Calculated properties

1. InGaZnO4 [P2/m], interstitial F next to interstitial F, with its cations ordered, net spin 1 μB at charge -1 and 0 μB at charge -2, in a metastable form at charge -2: DD-r2SCAN (remark: one charge is never the lowest (negative U); such barriers missed their lab check, and real ones can be far lower) ΔE_b for electron capture, q = -1 (classical, from potential energy curves along the configuration coordinate) 0.01 eV, Marcus activation energy for electron capture by the defect in charge state -1 0.02 eV, non-radiative hole-capture barrier by Marcus theory, starting from charge state -2 0.27 eV
2. wurtzite AlN [P63mc], Ca on Al's site next to O on N's site, charge +1, spin 1/2, about C1 symmetry, nucleus: N with 4 Al at 1.85 to 1.91 Å, 2.81 Å from the atom with the most spin: r2SCAN on HSE06 geometries (remark: in a test radical the isotropic part was over 25% off the all-electron value) ¹⁴N isotropic hyperfine coupling constant 4.33 MHz, ¹⁴N anisotropic hyperfine constant b (A∥ = a + 2b) 3.50 MHz
3. a bilayer of ZrSSe (S-Zr-Se from the bottom) on ZrSe2 in AbC BaC stacking, sites lettered from the bottom, anions in capitals, strained to a common lattice: DFT-LDA (remark: not checked against measurements; rough, as the gap is nearly or fully closed) VBM relative to the vacuum level above -5.723 eV, E_CBM w.r.t. the vacuum above the top surface -5.578 eV
4. amorphous In2O3 (a-In2O3), In atom (bonded to 6 O at 2.06 to 2.34 Å) (the higher in coupling of 2 such), defect-free, quenched sample 6: r²SCAN (remark: such values missed their lab check, which had only other elements; a learned potential made the glass) ¹¹⁵In NQCC (C_Q) 182 MHz, quadrupolar asymmetry parameter η_Q 0.65
5. SiH2CH3 adsorbed on Si-terminated C54-TiSi2(111) precovered with 17.6 Ti per nm², 1.36 nm² cell: optB88-vdW//rev-vdW-DF2 (remark: the same calculation in rev-vdW-DF2 missed its lab check on clean surfaces; the program warned about an electronic state; an adsorbed state may be short-lived) energy of formation from CH4(g), SiH4(g) and H2(g) -1.75 eV, change in E_ads with respect to the pristine surface (positive = less strongly bound) -1.51 eV
6. zinc blende Al0.67Sc0.33N with Zn on 8.33% of the cation sites and Ti on 8.33% of the cation sites, stress-free, one quasi-random Al24Sc16Ti4Zn4N48 cell: r2SCAN+rVV10 CN_eff(Ti) 3.9, mean Ti bond length 1.923 Å, CN_eff(N) 3.8, mean N bond length 1.961 Å
7. reaction Mo(NH3)Cp2* → MoCp2* + NH3* on Mo/N-terminated β-Mo2N(001): harmonic transition-state theory on optB88-vdW//rev-vdW-DF2 (remark: the same calculation in rev-vdW-DF2 missed its lab check on barriers; an adsorbate's ring lies on the surface, and has nearly left its metal; the barrier may be far too high, as the path may not begin at the reactant's lowest pose) log10 of the forward rate constant in s⁻¹ at 200 °C 6.7, log10 of the forward rate constant in s⁻¹ at 300 °C 7.8, log10 of the forward rate constant in s⁻¹ at 400 °C 8.5
8. an extra Sb atom in amorphous Ti35Al15N50, relaxed from the largest voids, mean over sites: r²SCAN (remark: a learned potential made the glass) q_Bader(Sb) at the lowest-barrier saddle point -0.61 e, Bader volume of Sb at the transition state of the easiest hop 28.6 Å³, magnetic moment of Sb at the saddle point of the jump with the lowest migration barrier 0 μ_B, shortest interatomic distance to Sb at the saddle point of the minimum-barrier jump 2.22 Å
9. the reaction Ta(CH3O)4(NH2)* → Ta(CH3O)4* + NH2* on N-terminated ε-TaN(10-11): harmonic transition-state theory on rev-vdW-DF2 (remark: this method missed its lab check on barriers; a bond is so stretched that an adsorbate may be little more than its pieces) log10 of the forward rate constant in s⁻¹ at 200 °C 6.8, log10 of the forward rate constant in s⁻¹ at 300 °C 7.9, log10 of the forward rate constant in s⁻¹ at 400 °C 8.8
10. elementary step ZrCl4(ads) + AlH3(ads) → AlH3Cl(ads) + ZrCl3(ads) on Al-terminated D0_23 ZrAl3(110): r2SCAN+rVV10//rev-vdW-DF2 (remark: this method puts whole depositions too far uphill) reaction energy at infinite separation of the adsorbed species 0.89 eV
11. amorphous Ga-Zn-O with Ga:Zn = 2:1, O atom (bonded to 2 Ga and 1 Zn; 2.59 Å from the defect) at interstitial H (charge -1; as H on metal; nearest metals Ga at 1.6 Å, Zn at 2.1 Å, Ga at 2.3 Å, Ga at 2.9 Å and Ga at 3.1 Å): r²SCAN (remark: not checked against measurements; a learned potential made the glass; usually not the lowest form at this charge; includes a lasting rearrangement of the glass; without the cell's charged background, about 0.2 eV higher per unit of positive charge; with the core hole its sign may differ) O 1s XPS binding energy shift (initial-state approximation) referenced to the mean of all O sites in the defect-free film -0.65 eV, ΔE_B(O 1s, initial state) with respect to the same site in the defect-free cell -0.57 eV
12. non-crystalline Ta3N5, one N2 molecule, at one cell's lowest site, centred 1.84 Å from the nearest atom of the undisturbed glass, closest contact N to N 2.31 Å: rev-vdW-DF2 on r2SCAN+rVV10 geometries (remark: not checked against measurements; a learned potential made the glass; bonds of the glass change; for the intact gas, which may also react with the glass) insertion energy (from the gas phase, negative when bound) 1.26 eV
13. Sc,W:Hf0.5Zr0.5O2, orthorhombic Pbcn, 6.25% Sc + 3.12% W on cation sites, stress-free, one quasi-random Zr15Hf14Sc2WO64 cell: r2SCAN+rVV10 CN_eff(Sc) 5.9, mean Sc bond length 2.106 Å, CN_eff(Hf) 5.7, mean Hf bond length 2.076 Å, CN_eff(Zr) 5.8, mean Zr bond length 2.095 Å
14. MgZnO2 [Pmc21], Li on Mg's site, an ordered alloy: HSE (remark: a lower state may be missing; the host's gap may be too narrow; not checked against measurements) trap level E_t − E_v (+/0) 0.50 eV, trap depth E_c − E_t (+/0) 3.36 eV, trap level E_t − E_v (0/−) 0.78 eV, trap depth E_c − E_t (0/−) 3.08 eV
15. orthorhombic Hf0.5Zr0.5O2(100) on amorphous SiO2, O atom (bonded to 2 Hf at 2.07 to 2.39 Å and 2 Zr at 2.21 to 2.26 Å; 2.3 Å from the defect's centre; 5.4 Å into the orthorhombic Hf0.5Zr0.5O2 from the interface) at an O vacancy (charge +2; 4.5 Å into the orthorhombic Hf0.5Zr0.5O2 from the interface) in a stack: PBEsol ΔSCF on HSE06 geometries (remark: atoms' shifts narrowly missed their lab check; one small model of the interface; the alloy is an ordered stand-in) ΔBE O 1s vs. the mean reference line in pristine orthorhombic Hf0.5Zr0.5O2 0.57 eV, initial-state contribution to the O 1s core-level shift, referenced to the mean line in defect-free orthorhombic Hf0.5Zr0.5O2 0.64 eV, O 1s ΔBE, final-state part (ref. mean line inside defect-free o-Hf0.5Zr0.5O2) -0.07 eV
16. gas-phase protolysis Si(CH3)4 + CH3C(O)OH → Si(CH3)3(OC(CH3)(O)) + CH4: transition-state theory with Eckart tunneling on CCSD(T)//ωB97X-D3(BJ) (remark: the same calculation in ωB97M-V missed its lab check on rates) common logarithm of the high-pressure limiting rate coefficient in cm³ molecule⁻¹ s⁻¹ at 100 °C -39.0, common logarithm of the high-pressure limiting rate coefficient in cm³ molecule⁻¹ s⁻¹ at 200 °C -34.0, common logarithm of the high-pressure limiting rate coefficient in cm³ molecule⁻¹ s⁻¹ at 300 °C -30.6, common logarithm of the high-pressure limiting rate coefficient in cm³ molecule⁻¹ s⁻¹ at 400 °C -28.3
17. cubic diamond (C), carbon–arsenic complex (C(i)–As(C)), charge +2, spin 1/2, about Cs symmetry, nucleus: C with 4 C at 1.35 to 1.55 Å, 2.3 Å from the atom with the most spin: r2SCAN on HSE06 geometries (remark: in a test radical the isotropic part was over 25% off the all-electron value) carbon-13 contact hyperfine coupling 37.6 MHz, ¹³C anisotropic hyperfine parameter b (A∥ = a + 2b) 3.63 MHz
18. reaction Rh(C2H4)2(acac)* → Rh(C2H4)2* + acac* on Rh(211) precovered with 4.5 Si per nm², 1.78 nm² cell, acac: acetylacetonate: rev-vdW-DF2 (remark: this method missed its lab check on clean surfaces' barriers) transition-state energy relative to the adsorbed reactant 0.51 eV, E_a,app (from the gas-phase reactant) -2.42 eV
19. Si, oxygen–selenium complex (O(i)–Se(Si)), charge +1, spin 1/2, about Cs symmetry, nucleus: O with 2 Si at 1.60 to 1.64 Å, part of the defect, 3.86 Å from the atom with the most spin: HSE (remark: probably depends on the cell's size) Fermi contact hyperfine coupling a_iso of ¹⁷O -0.39 MHz, ¹⁷O anisotropic HFCC A_aniso (A∥ = A_iso + 2A_aniso) -0.97 MHz, nuclear quadrupole coupling constant of ¹⁷O -5.24 MHz, electric field gradient asymmetry parameter 0.26, integrated spin magnetization in the atom's Voronoi volume 0.007 electrons, integrated p spin density inside the atomic PAW sphere 0.004 electrons
20. Al(CH3)3* dissociation to Al(CH3)2* and CH3* on Al–Co-terminated CoAl(110) with an adlayer of 14.3 Al atoms nm⁻², 0.91 nm² cell: r2SCAN+rVV10//rev-vdW-DF2 (remark: this method puts whole depositions too far uphill; an adsorbed state may be short-lived; it may split as it lands; the slab's lower magnetic state isn't used) reaction energy at infinite separation of the adsorbed species -0.19 eV
21. gas-phase loss of pyridine from TiCl4(py), py: pyridine: PBE0-D3(BJ)//ωB97X-D3(BJ) (remark: not checked against measurements) bond dissociation energy D_0 0.67 eV
22. amorphous In-Ga-O with In:Ga = 1:2, Ga atom (bonded to 5 O; to 4 O without the defect; 2.63 Å from the defect) at an O vacancy (charge +2; the missing O was bonded to 3 Ga; nearest metals Ga at 1.9 Å, Ga at 2.2 Å, Ga at 2.6 Å, In at 2.8 Å and Ga at 3.1 Å): r²SCAN (remark: such values missed their lab check; a learned potential made the glass; includes a lasting rearrangement of the glass; the sign means little, as η is near 1) ⁷¹Ga quadrupolar coupling constant C_Q 16.1 MHz, quadrupolar asymmetry parameter η_Q 0.92
23. ferroelectric LiNbO3, aluminum at an interstitial site (Al(i)): DD-RSH-CAM (remark: a lower state may be missing; the guest may have taken a host atom's site; this method missed its lab check) trap depth E_c − E_t (2+/+) 0.38 eV
24. pristine copper (100) substrate, surface Cu atom (bonded to 8 Cu, and to Cl of the adsorbate; level with the adsorbate-free surface's top heavy atom; one of 6 alike) beside the adsorbed product of the step WCl5 → WCl4* + Cl*, coverage 0.99 per nm²: PBEsol ΔSCF on r2SCAN+rVV10 geometries (remark: its lab check passed, but had no case like this; may be in another magnetic state; the product may have lower forms) binding energy of the Cu 2p3/2 photoemission line (zero at the Fermi level, calibrated using one measured line) 932.42 eV, XPS chemical shift of Cu 2p3/2 from the substrate component -0.39 eV
25. gas-phase dissociative ionization e⁻ + AsMe2(tBu) → AsMe(tBu)⁺ + CH3 + 2 e⁻: B2GP-PLYP-D3(BJ)//ωB97X-D3(BJ) (remark: not checked against measurements) thermochemical threshold at 0 K 10.02 eV
26. wurtzite GaN [P63mc], As on N's site next to Cd on Ga's site, charge 0, spin 1/2, about Cs symmetry, nucleus: Ga with 3 N at 1.92 to 1.94 Å and 1 As at 2.27 Å, 2.27 Å from the atom with the most spin, mean of 2 alike: DD-PBE0 on HSE06 geometries (remark: the isotropic part lacks core polarization) isotropic hyperfine parameter a(⁶⁹Ga) -44.8 MHz, b(⁶⁹Ga) (axial hf term, A∥ = a + 2b) 2.39 MHz
27. bare TiN(100), surface Ti atom (bonded to 5 N, and to Cl of the adsorbate; 0.1 Å below the adsorbate-free surface's top heavy atom; one of 2 alike) beside the adsorbed product of the step TiCl3* → TiCl2* + Cl* (earlier: TiCl4 dissociates at its bond to Cl), coverage 0.86 per nm²: r2SCAN+rVV10 (remark: the product may have lower forms) minimum Ti–N bond length 2.05 Å, longest Ti–N bond length 2.20 Å, distance from surface Ti to the bonded Cl atom of the adsorbate 2.58 Å
28. alpha-quartz GeO2 [#152], substitutional sulfur on the oxygen site (SO), net spin 0 μB at charge +2 and 1 μB at charge +1, in a metastable form at charge +2: HISS (remark: the same atoms are lower as another defect; a lower electronic state was found; such values missed their lab check) reorganisation energy λ for q = +2, starting at the q = +1 equilibrium geometry 2.97 eV, reorganisation energy λ for q = +1, starting at the q = +2 equilibrium geometry 3.52 eV
29. amorphous oxide with a metal composition of In:Ga:Zn = 1:3:2, O atom (bonded to 2 Ga and 2 Zn; 3.36 Å from the defect) at an O vacancy (charge +2; the missing O was bonded to 3 Ga and 1 Zn; nearest metals Ga at 2.1 Å, Ga at 2.3 Å, Ga at 2.3 Å, Zn at 2.4 Å and Ga at 3.0 Å): LAK on r2SCAN geometries (remark: such values missed their lab check; a learned potential made the glass) C_Q(¹⁷O) 0.63 MHz
30. Cl diffusion along the coincidence interface of W(001) with TiN(001), matched at 8:9 surface cells, rotated by 45°, TiN strained by -0.2% and -0.2%: r²SCAN (remark: this method missed its lab check; an idealized interface) Cl_W–V_W pair migration barrier along [010] 3.19 eV, Cl_W–V_W pair migration barrier along [-100] 3.19 eV, diffusion barrier of the Cl interstitial or interstitialcy along [010] 2.89 eV
31. reaction ScCp2Cl* → Sc(cyclo[CCHCHCHCH])CpCl* + H* on Al/Sc-terminated Al3Sc(111) precovered with 10.3 H per nm², 2.03 nm² cell: harmonic transition-state theory on optB88-vdW//rev-vdW-DF2 (remark: the same calculation in rev-vdW-DF2 missed its lab check on clean surfaces' barriers; any barrier to entering the layer is left out; may be too fast, as any rise to the separated fragments isn't counted) base-10 logarithm of the reaction probability per incident gas molecule at 300 °C, if not blocked by the layer -3.8
32. gaseous GeMe4, name: tetramethylgermane: binary-encounter-Bethe (BEB) theory on Hartree-Fock orbitals with an ωB97M-V threshold (remark: this method missed its lab check) maximum total electron-impact ionization cross section 15.8 Å²